First-principles data

## monoclinic Zn<sub>3</sub>Rb<sub>2</sub>O<sub>4</sub> (C2/c, #15)
mBEEF results
computed largest energy gap near the Fermi level: 2.223 eV
computed HOMO-LUMO gap: 2.223 eV

## orthorhombic Ti<sub>2</sub>LaKO<sub>6</sub> (Imm2, #44)
HISS results
computed largest energy gap near the Fermi level: 4.168 eV
computed HOMO-LUMO gap: 4.168 eV